Calculated properties

## tetragonal AuMo4Nb5 (space group P4/mmm, #123)
r2SCAN results
400–700 nm absorption cross section per volume of a sphere in water in the small-particle limit: 11 μm²/μm³
700–1350 nm absorption cross section per volume of a sphere in water in the small-particle limit: 3.2 μm²/μm³

## LaAl8 (space group I4/mmm)
r2SCAN results
400–700 nm absorption cross section per volume of a sphere in water in the small-particle limit: 6.8 μm²/μm³
700–1350 nm absorption cross section per volume of a sphere in water in the small-particle limit: 1.8 μm²/μm³

## tetragonal Sn3AlSr (space group I4mm, #107)
r2SCAN results
400–700 nm absorption cross section per volume of a sphere in water in the small-particle limit: 9.9 μm²/μm³
700–1350 nm absorption cross section per volume of a sphere in water in the small-particle limit: 3.9 μm²/μm³

## monoclinic Au2Cu2Mg (space group C2/m, #12)
r2SCAN results
400–700 nm absorption cross section per volume of a sphere in water in the small-particle limit: 27 μm²/μm³
700–1350 nm absorption cross section per volume of a sphere in water in the small-particle limit: 1.8 μm²/μm³

## orthorhombic Pd5Sr2Si3 (space group Ibam, #72)
r2SCAN results
400–700 nm absorption cross section per volume of a sphere in water in the small-particle limit: 31 μm²/μm³
700–1350 nm absorption cross section per volume of a sphere in water in the small-particle limit: 5.1 μm²/μm³

## Dy2Ni12P7 (space group P-6)
r2SCAN results
400–700 nm absorption cross section per volume of a sphere in water in the small-particle limit: 18 μm²/μm³
700–1350 nm absorption cross section per volume of a sphere in water in the small-particle limit: 6.3 μm²/μm³

## orthorhombic CdSrGe (space group Pnma, #62)
r2SCAN results
400–700 nm absorption cross section per volume of a sphere in water in the small-particle limit: 10 μm²/μm³
700–1350 nm absorption cross section per volume of a sphere in water in the small-particle limit: 2.2 μm²/μm³

## tetragonal AuMgSrGe2 (space group I-4m2, #119)
r2SCAN results
400–700 nm absorption cross section per volume of a sphere in water in the small-particle limit: 14 μm²/μm³
700–1350 nm absorption cross section per volume of a sphere in water in the small-particle limit: 9.3 μm²/μm³

## monoclinic Ir3Ru2 (space group C2/c, #15)
r2SCAN results
400–700 nm absorption cross section per volume of a sphere in water in the small-particle limit: 6.4 μm²/μm³
700–1350 nm absorption cross section per volume of a sphere in water in the small-particle limit: 3.1 μm²/μm³

## orthorhombic AlFePt2 (space group Pmmn, #59)
r2SCAN results
400–700 nm absorption cross section per volume of a sphere in water in the small-particle limit: 14 μm²/μm³
700–1350 nm absorption cross section per volume of a sphere in water in the small-particle limit: 4.2 μm²/μm³

## orthorhombic GaZrHf2N (space group Cmcm, #63)
r2SCAN results
400–700 nm absorption cross section per volume of a sphere in water in the small-particle limit: 15 μm²/μm³
700–1350 nm absorption cross section per volume of a sphere in water in the small-particle limit: 6.5 μm²/μm³

## hexagonal Pd9LaSr2 (space group P63/mmc, #194)
r2SCAN results
400–700 nm absorption cross section per volume of a sphere in water in the small-particle limit: 17 μm²/μm³
700–1350 nm absorption cross section per volume of a sphere in water in the small-particle limit: 4.9 μm²/μm³

## MgTi5Mn4 (space group P4/mmm)
r2SCAN results
400–700 nm absorption cross section per volume of a sphere in water in the small-particle limit: 10 μm²/μm³
700–1350 nm absorption cross section per volume of a sphere in water in the small-particle limit: 4.7 μm²/μm³

## monoclinic Ag2Pt5Pd4 (space group C2/m, #12)
r2SCAN results
400–700 nm absorption cross section per volume of a sphere in water in the small-particle limit: 15 μm²/μm³
700–1350 nm absorption cross section per volume of a sphere in water in the small-particle limit: 2.7 μm²/μm³

## La4CSeS2 (space group P2/m)
r²SCAN+rVV10 results
400–700 nm absorption cross section per volume of a sphere in water in the small-particle limit: 15 μm²/μm³
700–1350 nm absorption cross section per volume of a sphere in water in the small-particle limit: 20 μm²/μm³

## La6As2PS3 (space group C2/m)
r²SCAN+rVV10 results
400–700 nm absorption cross section per volume of a sphere in water in the small-particle limit: 9.3 μm²/μm³
700–1350 nm absorption cross section per volume of a sphere in water in the small-particle limit: 24 μm²/μm³

## orthorhombic AgEu (space group Pnma, #62)
r2SCAN results
400–700 nm absorption cross section per volume of a sphere in water in the small-particle limit: 33 μm²/μm³
700–1350 nm absorption cross section per volume of a sphere in water in the small-particle limit: 6.4 μm²/μm³

## orthorhombic Zn5IrSc6 (space group Cmmm, #65)
r2SCAN results
400–700 nm absorption cross section per volume of a sphere in water in the small-particle limit: 18 μm²/μm³
700–1350 nm absorption cross section per volume of a sphere in water in the small-particle limit: 7.2 μm²/μm³

## La2ZnGa10 (space group I4/mmm)
r2SCAN results
400–700 nm absorption cross section per volume of a sphere in water in the small-particle limit: 10 μm²/μm³
700–1350 nm absorption cross section per volume of a sphere in water in the small-particle limit: 3.1 μm²/μm³

## cubic CoFeMnV (space group F-43m, #216)
r2SCAN results
400–700 nm absorption cross section per volume of a sphere in water in the small-particle limit: 10 μm²/μm³
700–1350 nm absorption cross section per volume of a sphere in water in the small-particle limit: 3.9 μm²/μm³

## monoclinic Ir2Ca3C (space group C2/c, #15)
r2SCAN results
400–700 nm absorption cross section per volume of a sphere in water in the small-particle limit: 15 μm²/μm³
700–1350 nm absorption cross section per volume of a sphere in water in the small-particle limit: 6.2 μm²/μm³

## orthorhombic Cu2Ir4B3 (space group Amm2, #38)
r2SCAN results
400–700 nm absorption cross section per volume of a sphere in water in the small-particle limit: 12 μm²/μm³
700–1350 nm absorption cross section per volume of a sphere in water in the small-particle limit: 6.7 μm²/μm³

## LaYRhCu (space group Amm2)
r2SCAN results
400–700 nm absorption cross section per volume of a sphere in water in the small-particle limit: 16 μm²/μm³
700–1350 nm absorption cross section per volume of a sphere in water in the small-particle limit: 6.3 μm²/μm³

## tetragonal Pt3CaP (space group P4/nmm, #129)
r2SCAN results
400–700 nm absorption cross section per volume of a sphere in water in the small-particle limit: 15 μm²/μm³
700–1350 nm absorption cross section per volume of a sphere in water in the small-particle limit: 4.4 μm²/μm³

## Ti2FeNi9 (space group P4/mmm)
r2SCAN results
400–700 nm absorption cross section per volume of a sphere in water in the small-particle limit: 8.4 μm²/μm³
700–1350 nm absorption cross section per volume of a sphere in water in the small-particle limit: 2.0 μm²/μm³

## Sr2Ag4InBi3 (space group P-4m2)
r²SCAN+rVV10 results
400–700 nm absorption cross section per volume of a sphere in water in the small-particle limit: 17 μm²/μm³
700–1350 nm absorption cross section per volume of a sphere in water in the small-particle limit: 8.6 μm²/μm³

## hexagonal Rh6YAs4 (space group P-6m2, #187)
r2SCAN results
400–700 nm absorption cross section per volume of a sphere in water in the small-particle limit: 12 μm²/μm³
700–1350 nm absorption cross section per volume of a sphere in water in the small-particle limit: 4.6 μm²/μm³

## monoclinic Al4Zn2Hf3 (space group C2/m, #12)
r2SCAN results
400–700 nm absorption cross section per volume of a sphere in water in the small-particle limit: 11 μm²/μm³
700–1350 nm absorption cross section per volume of a sphere in water in the small-particle limit: 5.6 μm²/μm³

## tetragonal ZnCu3Ca2Ge4 (space group P-4m2, #115)
r2SCAN results
400–700 nm absorption cross section per volume of a sphere in water in the small-particle limit: 20 μm²/μm³
700–1350 nm absorption cross section per volume of a sphere in water in the small-particle limit: 7.2 μm²/μm³

## cubic Pd20Ca3Si6 (space group Fm-3m, #225)
r2SCAN results
400–700 nm absorption cross section per volume of a sphere in water in the small-particle limit: 21 μm²/μm³
700–1350 nm absorption cross section per volume of a sphere in water in the small-particle limit: 4.9 μm²/μm³

## NiRhGe2 (space group Pmn21)
r2SCAN results
400–700 nm absorption cross section per volume of a sphere in water in the small-particle limit: 12 μm²/μm³
700–1350 nm absorption cross section per volume of a sphere in water in the small-particle limit: 3.5 μm²/μm³

## orthorhombic Ni5MgAs3 (space group Cmcm, #63)
r2SCAN results
400–700 nm absorption cross section per volume of a sphere in water in the small-particle limit: 22 μm²/μm³
700–1350 nm absorption cross section per volume of a sphere in water in the small-particle limit: 5.3 μm²/μm³